[r2SCAN+rVV10] methylated a-SiO2 slab modeling SiOCH, bearing 2.8 Si-CH3 groups and 1.4 OH groups per nm², reaction Ru(tmm)(CO)3 → Ru(tmm)(CO)2* + CO (Ru(tmm)(CO)3 = tricarbonyl(trimethylenemethane)ruthenium), 1.45 nm² cell (remark: this method missed its lab check on barriers; one patch of a glass that a learned potential made; the slab may have a lower form): activation barrier (from the adsorbed state) = 1.82 eV, transition-state energy (relative to the separated reactants) = 1.20 eV
[HSE06-D3(BJ)//r2SCAN+rVV10] H-covered Si(110), reaction Ge2H6(g) + H* → GeH3* + GeH4(g) (exchange with a surface group; the molecule's Ge atom gives one of its own H atoms to the leaving group, and takes the surface's) at a surface Si atom, 1.25 nm² cell (remark: not checked against measurements; a lower path may exist): activation barrier (from the adsorbed state) = 1.56 eV, transition-state energy (relative to the separated reactants) = 1.20 eV, reverse barrier (from the adsorbed products) = 1.63 eV, overall barrier (largest rise from any state to a later one, desorption included) = 1.56 eV